First-principles data

| Formula | Space group | System | Functional | Calculated band gap [eV] | experiment |
|---|---|---|---|---|---|
| trigonal ZrTl2F6 | #164 | +1% (0001) biaxial strain | TASK | 7.16 | - |
| Mg3Zn2O5 | I4/mmm | +1.8% shear strain between [001] and [100] | HSE06 | 4.01 | - |
| rhombohedral ordered Mg0.2Cd0.4Zn0.4O | #160 | - | HISS | 2.62 | - |
| zircon-type HfSiO4 | - | - | HLE17 | 5.62 | HfSiO4 (amorphous): band gap = 6.0 eV |